* Rb₂MnCl₄ (space group I4/mmm): HSE06 (remark: not the ground state) magnetic moment per atom 0.71 μB per atom
* Ir₃Ni₂ (space group R-3m): r²SCAN (remark: doubtful: two programs disagree under PBEsol) magnetic moment per atom 0.30 μB per atom
* Mn₂Ga₂Se₅, 2D form, two monolayers in the same orientation, selenium above gallium: rVV10 magnetic moment per atom 1.05 μB per atom
* MnCoFe6Pd2Ni2 (space group Pm), 2 + 2 superlattice: HSE12 magnetic moment per atom 2.22 μB per atom